Calculated properties

## 2H-AlN, Si–Ti complex (Si$_\text{Al}$–Ti$_\text{Al}$), charge -1, spin 3/2, about C1 symmetry, nucleus: Al with 4 N at 1.85 to 1.91 Å, 5.24 Å from the atom with the most spin
DD-PBE0 on HSE06 geometries results
quadrupole coupling eQVzz/h of ²⁷Al: -3.36 MHz
net spin on the atom (in its Voronoi cell): 0.017 electrons

## alpha-Al$_{2}$O$_{3}$ in R-3c, C–Zn complex (C$_\text{Al}$–Zn$_\text{Al}$), charge +1, spin 1/2, about C1 symmetry, nucleus: Al with 6 O at 1.83 to 1.99 Å, 1.83 Å from the atom with the most spin
DD-PBE0 on HSE06 geometries results
quadrupole coupling eQVzz/h of ²⁷Al: -2.74 MHz
net spin on the atom (in its Voronoi cell): -0.007 electrons